Computed values

At the PBEsol level, trigonal AlN3ScY (No. 156) shows a Voigt–Reuss–Hill shear modulus of 122.5 GPa, a VRH-averaged elastic modulus E of 305.9 GPa, an elastic tensor component C11 of 371.8 GPa, an elastic tensor component C12 of 131.6 GPa and an elastic tensor component C13 of 97.83 GPa.
According to PBEsol, FeSi-type OsSi (P213) has a Voigt–Reuss–Hill shear modulus of 84.07 GPa, a VRH-averaged elastic modulus E of 225.2 GPa, an elastic tensor component C11 of 275.4 GPa, an elastic tensor component C12 of 212.7 GPa and an elastic tensor component C44 of 158.6 GPa.
At the PET-MAD-S 1.6 (machine-learned potential) level, MoRe3S4Te4 (R3m) shows a Voigt–Reuss–Hill shear modulus of 32.76 GPa, a VRH-averaged elastic modulus E of 85.02 GPa, an elastic tensor component C11 of 123.8 GPa, an elastic tensor component C12 of 52.83 GPa, an elastic tensor component C13 of 41.49 GPa and an elastic tensor component C33 of 112.6 GPa.
According to MACE-MPA-0 (machine-learned potential), tetragonal AlCo2Nb (No. 123) has a Voigt–Reuss–Hill shear modulus of 87.22 GPa, a VRH-averaged elastic modulus E of 228.7 GPa, an elastic tensor component C11 of 299.1 GPa, an elastic tensor component C12 of 116.8 GPa, an elastic tensor component C13 of 164.4 GPa and an elastic tensor component C33 of 350.2 GPa.
According to PET-OMat-S (machine-learned potential), orthorhombic CoCuIrTa (No. 47) has a Voigt–Reuss–Hill shear modulus of 108.4 GPa, a VRH-averaged elastic modulus E of 282.1 GPa, a Poisson's ratio (Hill) of 0.301, a longitudinal sound speed in the polycrystalline material of 5.020 km s⁻¹, a transverse elastic wave velocity in the polycrystal of 2.677 km s⁻¹ and a Debye temperature from elastic constants of 373.0 K.
At the MACE-MPA-0 (machine-learned potential) level, PdPtSbBi (P3m1) shows a Voigt–Reuss–Hill shear modulus of 26.54 GPa, a VRH-averaged elastic modulus E of 73.29 GPa, an elastic tensor component C11 of 136.5 GPa, an elastic tensor component C12 of 92.39 GPa, an elastic tensor component C13 of 75.37 GPa and an elastic tensor component C33 of 163.4 GPa.
According to PET-OMAD-S (machine-learned potential), orthorhombic HfSi4Ta (No. 22) has a Voigt–Reuss–Hill shear modulus of 110.9 GPa and a VRH-averaged elastic modulus E of 268.9 GPa.
According to MACE-MPA-0 (machine-learned potential), Hf4Zr2CP5 (Cm) has a Voigt–Reuss–Hill shear modulus of 84.03 GPa, a VRH-averaged elastic modulus E of 209.5 GPa, a Poisson's ratio (Hill) of 0.247, a longitudinal sound speed in the polycrystalline material of 5.363 km s⁻¹, a transverse elastic wave velocity in the polycrystal of 3.110 km s⁻¹ and a Debye temperature from elastic constants of 400.1 K.